Computed values

RuCl4 adsorbed on Ru(0001) with an Cl precoverage of 5.9 nm⁻², 1.02 nm² cell; rev-vdW-DF2 (remark: an adsorbed state may be short-lived); shortest bond between an Ru atom of the adsorbate and an Ru atom of the surface: 2.32 Å; smallest bond length between Cl of the adsorbate and Ru of the surface: 2.38 Å; longest Ru-Cl bond length in the adsorbate: 2.39 Å